Relaxed structures from a DFT study of SiCl adsorbed on Si-terminated Mo3Si(110) precovered with 11.8 O per nm²

They can include metastable forms and reference structures, such as a clean host or a free molecule. Learned potentials proposed many of the starting structures, and made any amorphous part.

A slab (ClMo48O16Si25), relaxed in rev-vdW-DF2 with the first 32 atoms held:
90
Lattice="11.9807 0 0 -3.9936 11.2955 0 0 0 22.5" pbc="T T F"
Si 5.99 0 6
Si 9.984 1.412 6
Si 1.997 2.824 6
Si 5.99 4.236 6
Si -1.997 5.648 6
Si 1.997 7.06 6
Si 5.99 8.472 6
Si -1.997 9.884 6
Mo 0.499 0.706 6.865
Mo 3.494 0.706 6.865
Mo -0.499 3.53 6.865
Mo 8.486 3.53 6.865
Mo 4.493 6.354 6.865
Mo 7.488 6.354 6.865
Mo 0.499 9.178 6.865
Mo 3.494 9.178 6.865
Mo 7.987 0.706 7.729
Mo 5.99 2.118 7.729
Mo 3.994 3.53 7.729
Mo 1.997 4.942 7.729
Mo 0 6.354 7.729
Mo -1.997 7.766 7.729
Mo 7.987 9.178 7.729
Mo 5.99 10.589 7.729
Mo 1.498 2.118 8.594
Mo 10.483 2.118 8.594
Mo 6.489 4.942 8.594
Mo 9.485 4.942 8.594
Mo 2.496 7.766 8.594
Mo 5.491 7.766 8.594
Mo -1.498 10.589 8.594
Mo 1.498 10.589 8.594
Si 0.032 4.235 9.412
Si 0.029 0.013 9.487
Si 3.961 1.437 9.464
Si 7.942 2.828 9.488
Si 3.985 5.666 9.474
Si 7.971 7.053 9.492
Si 0.016 8.44 9.463
Si 3.996 9.904 9.463
Mo 9.411 0.675 10.341
Mo 6.469 0.77 10.329
Mo 2.505 3.554 10.307
Mo 1.466 6.317 10.344
Mo -1.441 6.4 10.32
Mo 6.523 9.233 10.334
Mo 5.442 3.519 10.357
Mo -2.51 9.116 10.357
Mo 10.006 3.525 11
Mo 0.004 10.538 11.023
Mo 4.06 7.822 11.136
Mo -0.01 2.086 11.198
Mo 8.078 4.977 11.17
Mo 5.97 6.263 11.219
Mo 2.05 9.277 11.151
Mo 2.033 0.595 11.351
Mo 0.38 4.864 12.013
Mo 4.504 2.065 12.116
Mo 8.558 7.653 12.11
Mo 7.508 10.703 12.099
Mo 7.446 2.054 12.173
Mo 3.401 4.918 12.219
Mo -0.491 7.645 12.209
Mo 4.525 10.646 12.163
Si 2.165 7.096 12.69
Si 1.827 2.874 12.75
Si 6.273 8.476 12.773
Si 5.999 4.298 12.871
O 11.357 1.273 13.134
O 8.68 5.79 13.128
O 2.625 10.009 13.138
O -2.643 10.9 13.144
O 2.774 1.63 13.22
Si 9.945 2.142 13.214
Si 9.984 4.776 13.259
Si -1.289 9.946 13.266
Si 1.242 10.923 13.256
Si 4.573 6.777 13.39
O 8.71 1.068 13.54
O 5.769 1.179 13.515
O 4.577 3.716 13.527
O -0.696 5.782 13.508
O 7.227 3.537 13.598
O 1.846 4.259 13.638
O -1.901 8.428 13.589
O 5.993 9.939 13.556
O 1.04 7.664 13.689
O 10.017 3.446 14.272
O -0.027 10.449 14.255
Cl 4.788 7.045 15.417

A slab (ClMo48O16Si25), relaxed in rev-vdW-DF2 with the first 32 atoms held:
90
Lattice="11.9807 0 0 -3.9936 11.2955 0 0 0 22.5" pbc="T T F"
Si 5.99 0 6
Si 9.984 1.412 6
Si 1.997 2.824 6
Si 5.99 4.236 6
Si -1.997 5.648 6
Si 1.997 7.06 6
Si 5.99 8.472 6
Si -1.997 9.884 6
Mo 0.499 0.706 6.865
Mo 3.494 0.706 6.865
Mo -0.499 3.53 6.865
Mo 8.486 3.53 6.865
Mo 4.493 6.354 6.865
Mo 7.488 6.354 6.865
Mo 0.499 9.178 6.865
Mo 3.494 9.178 6.865
Mo 7.987 0.706 7.729
Mo 5.99 2.118 7.729
Mo 3.994 3.53 7.729
Mo 1.997 4.942 7.729
Mo 0 6.354 7.729
Mo -1.997 7.766 7.729
Mo 7.987 9.178 7.729
Mo 5.99 10.589 7.729
Mo 1.498 2.118 8.594
Mo 10.483 2.118 8.594
Mo 6.489 4.942 8.594
Mo 9.485 4.942 8.594
Mo 2.496 7.766 8.594
Mo 5.491 7.766 8.594
Mo -1.498 10.589 8.594
Mo 1.498 10.589 8.594
Si 0.038 4.232 9.417
Si 0.015 0.022 9.469
Si 3.984 1.441 9.458
Si 7.94 2.816 9.467
Si 4.014 5.668 9.46
Si 7.97 7.08 9.462
Si 0.032 8.439 9.478
Si 3.956 9.889 9.521
Mo 9.418 0.683 10.349
Mo 6.487 0.754 10.338
Mo 2.528 3.576 10.284
Mo 1.475 6.313 10.349
Mo -1.474 6.395 10.304
Mo 6.512 9.274 10.343
Mo 5.466 3.504 10.37
Mo -2.519 9.131 10.353
Mo 10.001 3.52 11
Mo 0.02 10.581 11.03
Mo 8.093 4.968 11.133
Mo 2.023 0.654 11.194
Mo -0.013 2.125 11.168
Mo 6.061 6.334 11.194
Mo 4.011 7.747 11.194
Mo 2.004 9.223 11.392
Mo 4.459 2.132 12.147
Mo 7.519 2.102 12.147
Mo 0.432 4.894 12.13
Mo 3.628 4.972 12.083
Mo -0.63 7.732 12.122
Mo 8.527 7.669 12.103
Mo 7.521 10.756 12.117
Mo 4.52 10.752 12.231
Si 2.027 2.762 12.673
Si 5.966 8.638 12.706
Si 6.057 4.284 12.83
Si 1.978 6.841 12.806
O 11.375 1.344 13.116
O 8.669 5.78 13.058
O -2.581 11.115 13.137
Si 9.977 2.222 13.237
Si 10.012 4.84 13.23
O 3.601 6.9 13.154
O 6.646 7.24 13.2
Si -1.288 10.09 13.235
O 2.663 10.185 13.203
O 1.145 8.157 13.267
Si 1.234 11.049 13.278
O 5.738 1.304 13.536
O -0.793 5.985 13.507
O 8.742 1.14 13.57
O 7.298 3.571 13.581
O 4.659 3.812 13.584
O -1.923 8.577 13.561
O 6.06 9.997 13.639
Si 1.928 4.56 14.048
O 10.073 3.536 14.285
O -0.049 10.591 14.266
Cl 2.255 4.848 16.03

A slab (ClMo48O16Si25), relaxed in rev-vdW-DF2 with the first 32 atoms held:
90
Lattice="11.9807 0 0 -3.9936 11.2955 0 0 0 22.5" pbc="T T F"
Si 5.99 0 6
Si 9.984 1.412 6
Si 1.997 2.824 6
Si 5.99 4.236 6
Si -1.997 5.648 6
Si 1.997 7.06 6
Si 5.99 8.472 6
Si -1.997 9.884 6
Mo 0.499 0.706 6.865
Mo 3.494 0.706 6.865
Mo -0.499 3.53 6.865
Mo 8.486 3.53 6.865
Mo 4.493 6.354 6.865
Mo 7.488 6.354 6.865
Mo 0.499 9.178 6.865
Mo 3.494 9.178 6.865
Mo 7.987 0.706 7.729
Mo 5.99 2.118 7.729
Mo 3.994 3.53 7.729
Mo 1.997 4.942 7.729
Mo 0 6.354 7.729
Mo -1.997 7.766 7.729
Mo 7.987 9.178 7.729
Mo 5.99 10.589 7.729
Mo 1.498 2.118 8.594
Mo 10.483 2.118 8.594
Mo 6.489 4.942 8.594
Mo 9.485 4.942 8.594
Mo 2.496 7.766 8.594
Mo 5.491 7.766 8.594
Mo -1.498 10.589 8.594
Mo 1.498 10.589 8.594
Si 3.956 1.441 9.438
Si 0.033 4.236 9.436
Si 4.016 5.662 9.436
Si 0.005 0.046 9.489
Si 7.938 2.833 9.456
Si 7.994 7.035 9.482
Si 0.002 8.429 9.477
Si 4.011 9.893 9.459
Mo 6.484 0.757 10.295
Mo 5.436 3.492 10.327
Mo 2.507 3.599 10.318
Mo 6.544 9.252 10.331
Mo 9.428 0.672 10.352
Mo -1.475 6.383 10.352
Mo 1.492 6.356 10.386
Mo -2.528 9.125 10.351
Mo 9.964 3.486 11.031
Mo -0.013 10.561 11.01
Mo 4.047 7.786 11.14
Mo 2.061 9.277 11.128
Mo 2.009 0.677 11.205
Mo 6.055 6.336 11.158
Mo -0.041 2.135 11.322
Mo 8.026 4.864 11.334
Mo 0.35 4.916 12.014
Mo 4.475 2.009 12.132
Mo 7.426 1.992 12.129
Mo 3.577 5.14 12.102
Mo 8.564 7.683 12.117
Mo 7.511 10.661 12.135
Mo -0.562 7.747 12.185
Mo 4.467 10.647 12.173
Si 2.235 2.933 12.711
Si 5.762 4.213 12.74
Si 5.967 8.575 12.691
Si 1.938 7.061 12.81
O 11.219 1.175 13.107
O 8.774 5.808 13.103
O 3.565 7.027 13.149
O 2.608 9.956 13.135
O -2.583 11.14 13.14
Si 9.866 2.119 13.242
O 0.676 3.182 13.186
O 7.269 3.809 13.248
O 6.663 7.18 13.166
Si -1.298 10.096 13.239
Si 1.254 10.919 13.235
Si 10.027 4.747 13.312
O 5.856 1.153 13.498
O 8.619 1.051 13.557
O -0.667 5.733 13.603
O -1.934 8.58 13.565
O 5.99 9.931 13.622
O 0.865 7.794 13.739
Si 3.965 3.622 14.101
O 9.914 3.409 14.312
O -0.039 10.57 14.256
Cl 4.077 3.494 16.131

A slab (ClMo48O16Si25), relaxed in rev-vdW-DF2 with the first 32 atoms held:
90
Lattice="11.9807 0 0 -3.9936 11.2955 0 0 0 22.5" pbc="T T F"
Si 5.99 0 6
Si 9.984 1.412 6
Si 1.997 2.824 6
Si 5.99 4.236 6
Si -1.997 5.648 6
Si 1.997 7.06 6
Si 5.99 8.472 6
Si -1.997 9.884 6
Mo 0.499 0.706 6.865
Mo 3.494 0.706 6.865
Mo -0.499 3.53 6.865
Mo 8.486 3.53 6.865
Mo 4.493 6.354 6.865
Mo 7.488 6.354 6.865
Mo 0.499 9.178 6.865
Mo 3.494 9.178 6.865
Mo 7.987 0.706 7.729
Mo 5.99 2.118 7.729
Mo 3.994 3.53 7.729
Mo 1.997 4.942 7.729
Mo 0 6.354 7.729
Mo -1.997 7.766 7.729
Mo 7.987 9.178 7.729
Mo 5.99 10.589 7.729
Mo 1.498 2.118 8.594
Mo 10.483 2.118 8.594
Mo 6.489 4.942 8.594
Mo 9.485 4.942 8.594
Mo 2.496 7.766 8.594
Mo 5.491 7.766 8.594
Mo -1.498 10.589 8.594
Mo 1.498 10.589 8.594
Si 0.027 4.229 9.417
Si 3.997 9.906 9.448
Si 0.03 0.004 9.493
Si 3.97 1.447 9.457
Si 7.951 2.834 9.496
Si 4.002 5.645 9.463
Si 7.969 7.055 9.505
Si 0.015 8.431 9.456
Mo 9.429 0.667 10.348
Mo 6.474 0.785 10.326
Mo 2.502 3.555 10.313
Mo 1.45 6.304 10.345
Mo -1.458 6.396 10.326
Mo 5.449 3.533 10.358
Mo -2.501 9.104 10.355
Mo 6.541 9.216 10.353
Mo 9.998 3.532 11.01
Mo 3.981 7.778 11.044
Mo 0.003 10.55 11.011
Mo 2.027 9.257 11.126
Mo -0.017 2.086 11.221
Mo 8.091 5.011 11.195
Mo 2.04 0.628 11.286
Mo 5.97 6.349 11.293
Mo 0.359 4.873 12.023
Mo 4.497 2.083 12.116
Mo 4.408 10.598 12.091
Mo 7.605 10.642 12.109
Mo 7.441 2.051 12.182
Mo 3.404 4.934 12.21
Mo -0.49 7.644 12.205
Mo 8.539 7.788 12.186
Si 2.178 7.095 12.691
Si 1.81 2.885 12.769
Si 5.951 8.692 12.785
Si 6.012 4.304 12.865
O 2.599 10.029 13.1
O -2.578 10.931 13.095
O 11.362 1.227 13.178
O 2.785 1.669 13.234
Si 9.951 2.093 13.221
O 8.654 5.821 13.162
Si -1.234 9.972 13.248
Si 1.227 10.961 13.24
Si 9.944 4.788 13.273
Si 4.62 6.776 13.41
O 8.715 1.014 13.535
O 5.782 1.201 13.517
O 4.576 3.742 13.519
O -0.718 5.78 13.513
O 7.227 3.535 13.608
O 1.85 4.288 13.631
O -1.849 8.454 13.579
O 7.41 8.943 13.581
O 1.041 7.663 13.677
O 9.998 3.428 14.251
O -0.007 10.476 14.271
Cl 4.687 6.934 15.461

A slab (ClMo48O16Si25), relaxed in rev-vdW-DF2 with the first 32 atoms held:
90
Lattice="11.9807 0 0 -3.9936 11.2955 0 0 0 22.5" pbc="T T F"
Si 5.99 0 6
Si 9.984 1.412 6
Si 1.997 2.824 6
Si 5.99 4.236 6
Si -1.997 5.648 6
Si 1.997 7.06 6
Si 5.99 8.472 6
Si -1.997 9.884 6
Mo 0.499 0.706 6.865
Mo 3.494 0.706 6.865
Mo -0.499 3.53 6.865
Mo 8.486 3.53 6.865
Mo 4.493 6.354 6.865
Mo 7.488 6.354 6.865
Mo 0.499 9.178 6.865
Mo 3.494 9.178 6.865
Mo 7.987 0.706 7.729
Mo 5.99 2.118 7.729
Mo 3.994 3.53 7.729
Mo 1.997 4.942 7.729
Mo 0 6.354 7.729
Mo -1.997 7.766 7.729
Mo 7.987 9.178 7.729
Mo 5.99 10.589 7.729
Mo 1.498 2.118 8.594
Mo 10.483 2.118 8.594
Mo 6.489 4.942 8.594
Mo 9.485 4.942 8.594
Mo 2.496 7.766 8.594
Mo 5.491 7.766 8.594
Mo -1.498 10.589 8.594
Mo 1.498 10.589 8.594
Si 4.033 1.399 9.431
Si 3.946 9.899 9.436
Si 11.938 0.021 9.476
Si 7.967 2.824 9.461
Si 0.034 4.209 9.479
Si 4.007 5.606 9.485
Si 7.998 7.086 9.451
Si 0.022 8.491 9.497
Mo 6.532 0.746 10.322
Mo 9.415 0.693 10.293
Mo 2.537 3.562 10.35
Mo -1.457 6.408 10.336
Mo -2.562 9.135 10.349
Mo 6.484 9.241 10.306
Mo 5.463 3.481 10.362
Mo 1.46 6.302 10.362
Mo 1.991 0.715 11.019
Mo 3.992 7.717 11.021
Mo 10.01 3.561 11.093
Mo 8.06 4.966 11.06
Mo 6.061 6.441 11.15
Mo -0.02 10.565 11.211
Mo -0.022 2.084 11.392
Mo 2.019 9.077 11.357
Mo 4.38 2.018 12.03
Mo 4.504 10.438 11.997
Mo 0.529 4.874 12.104
Mo -0.504 7.81 12.108
Mo 8.498 7.767 12.138
Mo 7.429 10.495 12.123
Mo 3.511 4.865 12.203
Mo 7.5 2.342 12.288
Si 5.993 0.161 12.708
Si 9.661 1.406 12.71
Si 6.148 4.371 12.705
Si 10.005 5.437 12.995
O 1.342 8.095 13.126
O -0.644 9.742 13.127
O 0.724 3.036 13.177
O 6.606 7.233 13.154
O 2.817 10.133 13.225
Si -2.041 10.63 13.205
O 11.158 1.01 13.26
Si 2.019 1.996 13.277
Si 2.707 7.149 13.264
Si 5.237 8.158 13.269
O 3.337 2.966 13.535
O -2.008 7.054 13.493
O -3.296 9.569 13.514
O 5.768 9.725 13.532
O 2.083 5.635 13.58
O 5.937 1.507 13.655
O 5.008 4.901 13.714
O 1.978 0.646 14.268
Si 8.336 3.415 14.317
O 3.962 7.669 14.255
O 9.387 4.659 14.381
Cl 7.901 2.9 16.233

A slab (ClMo48O16Si25), relaxed in rev-vdW-DF2 with the first 32 atoms held:
90
Lattice="11.9807 0 0 -3.9936 11.2955 0 0 0 22.5" pbc="T T F"
Si 5.99 0 6
Si 9.984 1.412 6
Si 1.997 2.824 6
Si 5.99 4.236 6
Si -1.997 5.648 6
Si 1.997 7.06 6
Si 5.99 8.472 6
Si -1.997 9.884 6
Mo 0.499 0.706 6.865
Mo 3.494 0.706 6.865
Mo -0.499 3.53 6.865
Mo 8.486 3.53 6.865
Mo 4.493 6.354 6.865
Mo 7.488 6.354 6.865
Mo 0.499 9.178 6.865
Mo 3.494 9.178 6.865
Mo 7.987 0.706 7.729
Mo 5.99 2.118 7.729
Mo 3.994 3.53 7.729
Mo 1.997 4.942 7.729
Mo 0 6.354 7.729
Mo -1.997 7.766 7.729
Mo 7.987 9.178 7.729
Mo 5.99 10.589 7.729
Mo 1.498 2.118 8.594
Mo 10.483 2.118 8.594
Mo 6.489 4.942 8.594
Mo 9.485 4.942 8.594
Mo 2.496 7.766 8.594
Mo 5.491 7.766 8.594
Mo -1.498 10.589 8.594
Mo 1.498 10.589 8.594
Si 3.99 1.421 9.421
Si 8.005 2.828 9.443
Si 0.018 4.243 9.443
Si 0.015 8.436 9.442
Si 0.002 0.001 9.475
Si 4.003 5.654 9.462
Si 7.968 7.081 9.469
Si 3.999 9.878 9.453
Mo 6.541 0.762 10.329
Mo 5.5 3.446 10.326
Mo 2.584 3.559 10.337
Mo -1.422 6.382 10.319
Mo -2.504 9.111 10.332
Mo 9.497 0.656 10.433
Mo 1.513 6.308 10.357
Mo 6.525 9.228 10.363
Mo -0.077 10.594 10.993
Mo 0.006 2.201 11.095
Mo 9.962 3.558 11.12
Mo 7.976 5.054 11.121
Mo 1.919 9.263 11.131
Mo 1.941 0.682 11.205
Mo 5.88 6.339 11.195
Mo 3.888 7.777 11.222
Mo 4.492 2.04 12.129
Mo 7.665 2.205 12.124
Mo 0.492 4.901 12.146
Mo 4.236 10.514 12.106
Mo 3.524 4.936 12.2
Mo -0.511 7.759 12.187
Mo 8.514 7.825 12.169
Mo 7.612 10.665 12.214
Si 2.048 2.698 12.733
Si 6.151 4.098 12.703
Si 9.989 5.523 12.699
Si 6.04 8.475 12.7
Si 2.048 7.065 12.819
Si 9.875 1.166 13.091
O 9.528 2.794 13.096
O 2.394 10.206 13.068
O 0.495 3.021 13.166
O 5.342 5.466 13.215
O 8.488 5.907 13.222
O 4.504 8.698 13.237
Si 1.01 11.096 13.221
O -2.56 11.159 13.162
Si -1.316 10.083 13.252
O 8.335 0.646 13.59
O 3.312 3.25 13.63
O 2.05 5.568 13.559
O -0.694 5.96 13.59
O 0.992 8.048 13.551
O -1.913 8.562 13.557
O 7.352 8.895 13.61
O 11.038 0.422 13.891
Si 6.037 2.077 14.001
O -0.139 10.585 14.332
Cl 6.114 2.091 16.031

A slab (Mo48O16Si24), relaxed in rev-vdW-DF2 with the first 32 atoms held:
88
Lattice="11.9807 0 0 -3.9936 11.2955 0 0 0 22.5" pbc="T T F"
Si 5.99 0 6
Si 9.984 1.412 6
Si 1.997 2.824 6
Si 5.99 4.236 6
Si -1.997 5.648 6
Si 1.997 7.06 6
Si 5.99 8.472 6
Si -1.997 9.884 6
Mo 0.499 0.706 6.865
Mo 3.494 0.706 6.865
Mo -0.499 3.53 6.865
Mo 8.486 3.53 6.865
Mo 4.493 6.354 6.865
Mo 7.488 6.354 6.865
Mo 0.499 9.178 6.865
Mo 3.494 9.178 6.865
Mo 7.987 0.706 7.729
Mo 5.99 2.118 7.729
Mo 3.994 3.53 7.729
Mo 1.997 4.942 7.729
Mo 0 6.354 7.729
Mo -1.997 7.766 7.729
Mo 7.987 9.178 7.729
Mo 5.99 10.589 7.729
Mo 1.498 2.118 8.594
Mo 10.483 2.118 8.594
Mo 6.489 4.942 8.594
Mo 9.485 4.942 8.594
Mo 2.496 7.766 8.594
Mo 5.491 7.766 8.594
Mo -1.498 10.589 8.594
Mo 1.498 10.589 8.594
Si 0.034 4.228 9.411
Si 0.03 0.016 9.496
Si 3.96 1.441 9.473
Si 7.947 2.82 9.482
Si 3.982 5.648 9.452
Si 7.977 7.06 9.481
Si 0.012 8.44 9.471
Si 3.998 9.895 9.473
Mo 9.416 0.662 10.346
Mo 6.471 0.772 10.334
Mo 2.524 3.582 10.336
Mo 1.449 6.323 10.329
Mo -1.452 6.396 10.332
Mo 6.523 9.238 10.313
Mo 5.454 3.52 10.35
Mo -2.518 9.121 10.364
Mo 10.001 3.525 10.996
Mo 0.009 10.54 11.022
Mo 4.04 7.729 11.12
Mo 2.058 9.244 11.15
Mo -0.005 2.083 11.211
Mo 8.063 4.964 11.162
Mo 5.983 6.297 11.199
Mo 2.032 0.609 11.355
Mo 0.375 4.872 12.002
Mo 4.514 2.05 12.103
Mo 8.551 7.643 12.107
Mo 7.484 10.643 12.12
Mo 7.44 2.054 12.176
Mo 3.45 4.998 12.173
Mo -0.483 7.653 12.208
Mo 4.514 10.611 12.159
Si 1.87 2.934 12.747
Si 2.197 7.123 12.718
Si 6.122 8.384 12.719
Si 5.989 4.334 12.852
O 11.35 1.246 13.127
O 8.693 5.788 13.12
O 2.62 10.008 13.145
O -2.639 10.899 13.135
O 2.776 1.661 13.226
Si 9.947 2.127 13.207
Si 9.994 4.772 13.255
Si -1.286 9.945 13.266
Si 1.245 10.93 13.254
O 8.708 1.055 13.531
O 5.769 1.191 13.525
O 4.55 3.815 13.511
O -0.688 5.778 13.509
O 7.212 3.562 13.578
O 1.876 4.341 13.608
O -1.902 8.429 13.589
O 5.953 9.833 13.562
O 1.026 7.662 13.685
O 10.014 3.436 14.262
O -0.027 10.456 14.252
